First-principles data

- 2-atom Ir nanocluster on the Si(100)-(2×1) surface whose dimer atoms are each terminated by one H, putative ground state, reactive adsorption included: r2SCAN+rVV10 (remark: this method missed its lab check; it reacts with the surface, and a lower structure may well be missing) per-atom dissociation energy of the supported cluster into isolated adatoms 0.14 eV, excess energy per atom relative to the bulk metal 1.66 eV, E<sub>b</sub> = (E<sub>slab</sub> + n E<sub>atom</sub> − E<sub>cluster</sub>/slab)/n 5.92 eV
- aq. HO<sub>2</sub>⁻ oxidation of Ge(OH)<sub>2</sub>F-SiH<sub>3</sub> (Ge-Si bond, cluster model for SiGe), multistep oxidation in 1 M etchant with 3 extra explicit solvent waters: ωB97M-V/SMD//B3LYP-D4 (remark: this method missed its lab check; ωB97M-V's barriers for Ge and SiGe are far above those from measured etch rates) activation free energy at 25 °C (largest rise from the reactants or any earlier minimum) 84.5 kJ/mol, log10 of the pseudo-first-order Eyring rate constant per bond in s⁻¹ at 25 °C and 1 mol/L etchant -2.0
- wurtzite AlN (P63mc), Si on N's site, charge -1: r2SCAN + T-matrix (remark: not checked against measurements; the defect's scattering is probably a little low; a weak resonance can come from the cell's size; the change in the bonds probably reaches beyond the atoms calculated) phonon frequency at the scattering resonance 4.9 THz
- Ca-Hf co-doped wurtzite AlN with 4.17% Ca and 4.17% Hf on the cation sites, zero external stress, random alloy modelled by one Al<sub>44</sub>Ca<sub>2</sub>Hf<sub>2</sub>N<sub>48</sub> SQS: PBEsol static relative permittivity ε<sub>r</sub> normal to c at constant strain 8.71, ε<sub>zz</sub> (static, z ∥ c) at constant strain 10.81
- Hf(N(CH<sub>3</sub>)<sub>2</sub>) adsorbed on Hf/N-terminated HfN(100): RPBE//rev-vdW-DF2 (remark: the same calculation in rev-vdW-DF2 missed its lab check; the program warned about an electronic state) formation energy referenced to solid Hf and gas-phase CH<sub>4</sub>, NH<sub>3</sub> and H<sub>2</sub> 3.30 eV
- amorphous In-Ga-Zn oxide (In:Ga:Zn = 3:1:1), Ga atom (bonded to 4 O; 3.21 Å from the defect) at an O vacancy (charge 0; the missing O was bonded to 2 In and 2 Zn; nearest metals In at 1.7 Å, Zn at 2.1 Å, In at 2.2 Å, Zn at 2.6 Å and Ga at 3.2 Å): LAK on r2SCAN geometries (remark: such values missed their lab check; a learned potential made the glass; the sign means little, as η is near 1) NQCC C_Q for Ga-71 9.5 MHz
- amorphous SiO<sub>2</sub> with a methylated surface, used as a model of SiOCH, having 2.8 Si-CH<sub>3</sub> and 1.4 OH per square nanometer, 1,2,4-triazole adsorbed, slab cell with a surface area of 1.45 nm²: transition-state theory on optB88-vdW//r2SCAN+rVV10 (remark: not checked against measurements; one patch of a glass that a learned potential made; the slab may have a lower form) activation energy of non-dissociative desorption at 250 °C (Arrhenius) 1.01 eV, log10 of the rate constant for non-dissociative desorption in s⁻¹ at 150 °C 5.2, log10 of the rate constant for non-dissociative desorption in s⁻¹ at 250 °C 7.5, log10 of the rate constant for non-dissociative desorption in s⁻¹ at 350 °C 9.1, log10 of the rate constant for non-dissociative desorption in s⁻¹ at 450 °C 10.2
- acetone adsorbed on bare Ru(0001), coverage 0.99 per nm², intact: r2SCAN+rVV10 total Bader charge summed over the adsorbate atoms, net of nuclear charge -0.54 e, adsorption-induced work function change -0.79 eV
- SiCl2I adsorbed on Si-terminated tetragonal MoSi2(112): rev-vdW-DF2 (remark: some starts fell apart, so it may be short-lived) q<sub>Bader</sub>(ads) -0.29 e, work function change upon adsorption at one adsorbate per 1.24 nm² 0.39 eV, highest harmonic vibrational frequency of the adsorbate 528 cm-1
- Al(CH3)2Cl adsorbed on Cu(111): rev-vdW-DF2 (remark: this method missed its lab check on binding energies) adsorption Gibbs free energy ΔG<sub>ads</sub>(T, p) at T = 200 °C and p = 10 Pa, harmonic approximation 0.27 eV, adsorption Gibbs free energy ΔG<sub>ads</sub>(T, p) at T = 300 °C and p = 10 Pa, harmonic approximation 0.52 eV, adsorption Gibbs free energy ΔG<sub>ads</sub>(T, p) at T = 400 °C and p = 10 Pa, harmonic approximation 0.78 eV
- electron-impact ion-pair formation from gas-phase Sn(SH)<sub>4</sub> yielding Sn(SH)<sub>3</sub>⁺ and SH⁻: r2SCAN-D4//ωB97X-D3(BJ) (remark: not checked against measurements) 0 K thermochemical threshold energy 7.81 eV
- CC(O)CO/Mo(111): rev-vdW-DF2 shortest C–Mo bond length between adsorbate and surface 2.05 angstrom, shortest O–Mo bond length between adsorbate and surface 2.12 angstrom, maximum C–C bond distance in the adsorbate 1.45 angstrom, longest intra-adsorbate C-O bond length 1.38 angstrom
- hydroxylated bixbyite In2O3(111), with 3.4 bridging OH per nm², after adsorbing 3.4 HCl per nm², removal of one surface atom as InCl3(g), 1.78 nm² cell: HSE06//r2SCAN+rVV10 (remark: not checked against measurements; a rebuilt layer, which a real surface needn't reach; an upper bound) lowest-energy removal cost among the sites examined, any ligands taken off the surface 2.95 eV
- indium gallium oxide (amorphous, 3 In per 1 Ga), O atom (bonded to 2 In and 1 Ga at 1.80 to 2.10 Å), undefected host, quenched structure no. 2: r2SCAN with semicore states (remark: such values missed their lab check; a learned potential made the glass) C_Q (e²qQ/h) of ¹⁷O 5.04 MHz
- cubic diamond (carbon), Ti interstitial, in the lowest-energy configuration along its migration path: r2SCAN (remark: this method missed its lab check) relaxation volume ΔV<sub>rel</sub> of the 0 charge state 20.8 Å^3
- gaseous Sc(NH2), name: amidoscandium: ωB97X-D3(BJ) vibrational zero-point energy 0.631 eV
- bare α-Al<sub>2</sub>O<sub>3</sub>(0001) slab, ordered monolayer of the sulfonic acid C6H6O3S (R-SO3H → RSO3* + H*, R = phenyl, H* on a surface anion), 2.56 molecules/nm², 1 per cell: BEEF-vdW on rev-vdW-DF2 geometries (remark: not checked against measurements) ΔE<sub>rxn</sub> per molecule (vs uncoated surface + gas, negative if favourable) -2.73 eV
- amorphous Si3N4 with 4.3 NH2 and 4.3 NH per nm², reaction [C2H3O2]* + Mo(NMe2)4 → NMe2* + [C2H3O2]Mo(NMe2)3 (Mo(NMe2)4 = tetrakis(dimethylamido)molybdenum) at a full inhibitor layer of acetic acid (bound by AcOH + NH2* → C2H3O2* + NH3; 4.3 per nm²), less one molecule per cell,, 1.16 nm² cell: optB88-vdW//r2SCAN+rVV10 (remark: not checked against measurements; its edge-sharing tetrahedra may be unusually reactive; one patch of a glass that a learned potential made; the slab has a lower form) reaction energy to the adsorbed products, relative to the separated reactants -1.43 eV, net reaction energy with reactants and products at infinite separation -0.41 eV
- Zr<sub>5</sub>Pb<sub>3</sub>Si (P6<sub>3</sub>/mcm): r2SCAN lattice parameter a 8.782 angstrom, c lattice constant 5.938 angstrom
- one tin atom on an unsupported 1H-WSe<sub>2</sub> monolayer with a pair of selenium vacancies stacked directly above one another in the two faces: HSE06+rVV10 on r2SCAN+rVV10 geometries (remark: the same calculation in r2SCAN+rVV10 missed its lab check) adsorption energy at the most stable site, relative to the isolated atom (positive = bound) 3.16 eV, transition-state energy for penetration relative to the free atom -0.36 eV, relative energy of the deepest site (zero: adatom on pristine sheet) -2.17 eV, energy at the through-sheet saddle point with respect to an adatom on the defect-free sheet 0.62 eV
- baddeleyite-type hafnia, H interstitial, charge +1, C1 symmetry, local vibrational mode: the highest of 2, mainly a stretch of O-H: r2SCAN (remark: the neighbours' giving way would lower it by roughly 2%) 1D anharmonic fundamental frequency along this mode 3290 cm-1, ν<sub>anh</sub>(0→2) 6376 cm-1, ν<sub>anh</sub>(0→1) with D replacing H 2432 cm-1, anharmonic H/D frequency ratio 1.353, relative anharmonic correction to the harmonic frequency -5.6 %
- oxygen-deficient monoclinic ZrO<sub>2</sub> (P21/c) with Al at a cation fraction of 6.25%, compensating vacancies at 1.56% of the oxygen positions and plane-by-plane dopant filling of contiguous cation planes normal to the polar cell's b axis, no external stress, supercell composition Zr<sub>30</sub>Al<sub>2</sub>O<sub>63</sub>: HSE06 (remark: not checked against measurements) computed E<sub>gap</sub> (counting any defect levels) 5.35 eV
- amorphous In-Ga-Zn-O (In:Ga:Zn = 3:1:2), Ga atom (bonded to 4 O at 1.83 to 1.86 Å), undefected host, quenched structure no. 1: LAK on r2SCAN geometries (remark: such values missed their lab check; a learned potential made the glass) NQCC C_Q for Ga-71 -11.0 MHz
- amorphous In-Ga-Zn oxide (In:Ga:Zn = 1:1:2), O atom (bonded to 2 In and 2 Zn; 3.17 Å from the defect) at an O vacancy holding two H (charge 0; as two H on metals; the missing O was bonded to 1 In, 1 Ga and 2 Zn; nearest metals In at 1.9 Å, Zn at 2.4 Å, Zn at 2.4 Å, Ga at 2.7 Å and Zn at 3.4 Å): r2SCAN (remark: not checked against measurements; a learned potential made the glass; includes a lasting rearrangement of the glass; with the core hole its sign may differ) initial-state contribution to the O 1s binding energy shift from the average over O atoms in the defect-free film 0.45 eV, initial-state contribution to the O 1s binding energy shift, referenced to the same atom with no defect present 0.00 eV
- zincblende Ge<sub>0.5</sub>Si<sub>0.5</sub>, vanadium substituting for Ge, ordered structure, charge state -1, 2 unpaired electrons, free-carrier scattering neglected, defect concentration 1 × 10²⁰ cm⁻³: HSE06 (partly with r2SCAN force constants) + T-matrix and Boltzmann transport (remark: the same calculation in r2SCAN missed its lab check on dopants that give free carriers; leaves out scattering by the defect's spin or reorientation; from a small supercell, whose images affect the defect strongly; the real, disordered material conducts heat much less well) average inverse relaxation time for phonon-defect scattering at 0.5 THz 0.034 ns⁻¹, average inverse relaxation time for phonon-defect scattering at 1 THz 0.59 ns⁻¹, average inverse relaxation time for phonon-defect scattering at 1.5 THz 3.5 ns⁻¹, average inverse relaxation time for phonon-defect scattering at 2 THz 17 ns⁻¹, average inverse relaxation time for phonon-defect scattering at 3 THz 110 ns⁻¹, average inverse relaxation time for phonon-defect scattering at 4 THz 55 ns⁻¹
- monoclinic zirconium dioxide, Ge substituting for Zr, charge +1, spin 1/2, about C1 symmetry, nucleus: Ge with 6 O at 1.85 to 2.18 Å, part of the defect, 2.88 Å from the atom with the most spin: r2SCAN on HSE06 geometries ⁷³Ge quadrupolar coupling constant -21.7 MHz, net unpaired spin inside the atomic Voronoi polyhedron -0.003 electrons
- dissociative attachment process e + RhCl(PF3)2 → Cl⁻ + Rh(PF3)2 in the gas phase: r2SCAN-D4//ωB97X-D3(BJ) (remark: not checked against measurements) 0 K thermochemical threshold energy 0.26 eV
- Hf<sub>0.5</sub>Zr<sub>0.5</sub>O<sub>2</sub> (polar orthorhombic Pca2₁) doped with Mg on 6.25% of the cation sublattice and charge-balanced by vacancies on 3.12% of O sites, ε<sub>biax</sub> = +2%, (111) film, one Hf<sub>15</sub>Zr<sub>15</sub>Mg<sub>2</sub>O<sub>62</sub> SQS, monodomain, axes: 1 long, 3 along P (P = 0 in fluorite): PBEsol (remark: not checked against measurements) elastic modulus C11 278 GPa, elastic modulus C22 349 GPa, elastic modulus C33 358 GPa, elastic modulus C23 114 GPa, elastic modulus C13 82 GPa, elastic modulus C12 102 GPa
- stepped (000-1) surface of 4H-SiC (bilayer step height), all other surface sites capped by H, reaction SiH2Cl* + H* → SiH2* + HCl(g) (elimination from an adsorbed fragment; the group's Cl leaves with the other site's H, and its Si atom bonds to that site) at an atom of a step's edge and the lower terrace's nearest (Si-SiH2Cl and C-H), lateral cell area of 2.62 nm²: r2SCAN+rVV10 d_Si-C (new bond, final state) 1.93 angstrom
- 8-formula-unit SrHfO<sub>3</sub> perovskite supercell with 1 Mg substituted for Sr, stress-free, space group Pm: HSE06 on r2SCAN+rVV10 geometries (remark: not checked against measurements) computed E<sub>gap</sub> 5.83 eV
- a-InGaZnO<sub>4</sub> (low density, 5.24 g/cc), O atom (bonded to 1 In, 1 Ga and 1 Zn; 2.86 Å from the defect) at interstitial H (charge -1; as H on metal; nearest metals Zn at 1.7 Å, Zn at 1.8 Å, In at 3.1 Å, In at 3.4 Å and Zn at 3.7 Å): LAK on r2SCAN geometries (remark: such values missed their lab check; a learned potential made the glass; the structure isn't a minimum in HSE06; usually not the lowest form at this charge; includes a lasting rearrangement of the glass) C_Q (e²qQ/h) of ¹⁷O 4.04 MHz
- Mo_Ni defect 3.8 Å beneath the Si-terminated (111) surface of NiSi<sub>2</sub>: BEEF-vdW on rescaled rev-vdW-DF2 geometries (remark: the same calculation in rev-vdW-DF2 missed its lab check on pure metals) substitution energy of Mo for Ni relative to solid Mo and ferromagnetic bulk Ni 1.78 eV